{"compound": "Be4CdTe5", "space_group": "I-4m2", "method": "r²SCAN", "Debye temperature derived from elastic moduli [K]": 281.9}
{"compound": "PNO", "space_group": "P32", "method": "r²SCAN", "theoretical E_g^dir [eV]": 6.421}
{"compound": "Y2RuAgC", "space_group": "P4/mmm", "method": "r²SCAN", "enthalpy of formation [eV atom⁻¹]": -0.5}
{"compound": "Ti3LiAl2", "space_group": "Cmmm", "method": "PET-OMAD-S (machine-learned potential)", "remark": "without LO-TO splitting", "top zone-centre optical mode [cm-1]": 423}
{"compound": "La2SeF2Cl2", "space_group": "R-3m", "system": "+2.4% uniaxial strain along [1-100]", "method": "DFT-LDA", "strain energy per atom [meV atom⁻¹]": 3.995, "uniaxial stress (tension positive) [GPa]": 2.442}
{"compound": "MoB", "space_group": "I41/amd", "system": "+2.25% shear strain between [110] and [001]", "method": "r²SCAN", "mean NN distance [angstrom]": 2.075, "shortest B–neighbor distance in the first coordination shell [angstrom]": 1.851, "first-shell B bond distance (max.) [angstrom]": 1.886}
{"compound": "VSn2S3Se3", "space_group": "R3", "system": "+1.2% biaxial strain in the (0001) plane", "method": "rVV10", "mean atomic volume [Å3/atom]": 24}
{"compound": "SrCa5O6", "space_group": "C2/m", "method": "DFT-LDA", "theoretical E_g^dir [eV]": 3.622}
{"compound": "CaHe2HfF6", "space_group": "Fm-3m", "method": "GGA-PBEsol", "G_H [GPa]": 24.69, "E_VRH [GPa]": 65.13, "elastic tensor component C11 [GPa]": 154.8, "elastic tensor component C12 [GPa]": 12.60, "elastic tensor component C44 [GPa]": 9.85}
{"compound": "Al2SbAs", "space_group": "P-4m2", "system": "4 + 4 superlattice", "method": "GGA-PBEsol", "mean atomic volume [Å3/atom]": 26}
{"compound": "magnesium orthosilicate", "space_group": "Fd-3m", "system": "-1.2% biaxial strain in the (001) plane", "method": "PBE0-1/3", "theoretical band gap E_g [eV]": 8.8, "expt.": "unstrained Mg2SiO4 (forsterite, olivine, Pnma): band gap 8.8 eV (approximate)"}
{"compound": "PdPt3Ni4Ge2Si2", "space_group": "I4mm", "method": "r²SCAN", "DOS near E_F (about ±0.4 eV) [states/eV per atom]": 0.185, "highest zone-center phonon frequency of the computed cell [cm-1]": 431.5, "enthalpy of mixing ΔH_mix from the P4mm end members Pt2Ni2GeSi and Pd2Ni2GeSi [meV atom⁻¹]": -1.478}